First-principles data

Mg₂GdAg in No. 139 by HSEsol => calculated E_g 0.00 eV
alpha-ruthenocene (C₁₀H₁₀Ru), +4.5% shear deformation between [100] and [001] by r²SCAN50 => calculated E_g 8.43 eV
Cs₂YScSe₄ in No. 164, (112̄0) plane strained biaxially by +2.4% by GGA-PBEsol => calculated E_g 1.34 eV
YHg2Al2 in I4/mmm, on the lattice of YAu2Al2 by HSE => calculated E_g 0.00 eV
Ru2Ir9Co in P4/mmm, +1% biaxial strain in the (100) plane, other dimensions held by GGA-PBEsol => calculated E_g 0.00 eV
ordered Cs₂KSb₀.₅P₀.₅ in No. 187, uniaxial ε_[0001] = +2%, ε_⊥ = 0 by HSE => calculated E_g 0.67 eV
ordered Hf₀.₅Zr₀.₅Se₁.₇₅Te₀.₂₅ in No. 6 by M06-SX => calculated E_g 0.59 eV
CdMoIr2 in P4/mmm by HSE => calculated E_g 0.00 eV
TaSiGe in No. 151, -2.4% uniaxial deformation along [0001] by GGA-PBEsol => calculated E_g 0.00 eV [experimental value: unstrained TaSiGe (phase not stated): band gap = 0 eV (metallic, no gap)]
Al₇PSb₆ in No. 119 by GGA-PBEsol => calculated E_g 0.78 eV
Li₂InBS₄ in No. 42 by GGA-PBEsol => calculated E_g 1.60 eV
ordered RbMg₀.₅Hg₀.₅F₃ in No. 225 by GW (G0W0 from HSE06) => calculated E_g 7.22 eV